First-principles data

the aqueous cleavage of the B-N bond of B(OH)2-NHBH2 (a cluster model of boron nitride) by water, 3 further explicit waters, in pure water, associative path
functional: ωB97M-V/SMD//B3LYP-D4
remark: this method missed its lab check; a structure keeps a stray imaginary mode
ΔE<sub>elec</sub> of the first intermediate (adduct) vs. separated reactants: -1.4 kJ/mol

the aqueous cleavage of the Si-Si bond of SiF2-Si on an edge of a ten-atom cage cut from silicon and capped with H, as on a (100) face (a cluster model of silicon) by NH2O⁻, 3 further explicit waters, etchant at 1 mol/L, associative path
functional: ωB97M-V/SMD//B3LYP-D4
remark: this method missed its lab check
ΔE<sub>elec</sub> of the first intermediate (adduct) vs. separated reactants: -124.6 kJ/mol
electronic energy of TS2 (Si–O bond formation) relative to separated reactants: -95.5 kJ/mol
electronic energy ΔE of intermediate 2 (adduct) referenced to the free reactants: -103.6 kJ/mol
electronic energy of the third transition state (hydrogen transfer) with respect to the separated reactants: -101.9 kJ/mol
electronic energy of INT3 (adduct) relative to the separated reactants: -130.3 kJ/mol
electronic energy of the fourth intermediate relative to the separated reactants (with the bond broken and a new group on the center): -140.7 kJ/mol